Formula  Case  Method  Remark  Log10 of the binding constant at 25 °C  Standard Gibbs energy of reaction at 25 °C [kJ/mol]
the aqueous equilibrium [Ce(H2O)9]⁴⁺ + C5H7O2⁻ ⇌ [Ce(C5H7O2)(H2O)6]³⁺ + 3 H2O  ligand, in any protonation state: acetylacetonate  ωB97M-V/SMD//B3LYP-D4 with 12 explicit outer waters  this method missed its lab check; the method's mean absolute error on like measurements is 2.5 log units  13.5  -76.9